## trigonal CsHgTlCl6 (P312), Ga(Tl), 1-in-6 replacement
r2SCAN results
lattice constant a: 6.823 Å
lattice constant c: 7.809 Å
mean distance from the doped site to its 6 nearest neighbours: 2.385 Å
change in volume per atom: -1.342 %

## trigonal YIrZn (P31m)
r2SCAN results
lattice constant a: 7.078 Å
lattice constant c: 3.916 Å

## Pd2Si (P31m), Mg substituting for Pd (4-fold site), 1 in 18
r2SCAN results
lattice constant a: 6.586 Å
lattice constant c: 3.427 Å
mean distance from the doped site to its 4 nearest neighbours: 2.645 Å
change in volume per atom: 1.004 %

## tetragonal VIr6Rh (P4/mmm), Nb(V), 1-in-4 replacement
r2SCAN results
lattice constant a: 3.832 Å
lattice constant c: 7.677 Å
mean distance from the doped site to its 12 nearest neighbours: 2.726 Å
change in volume per atom: 0.994 %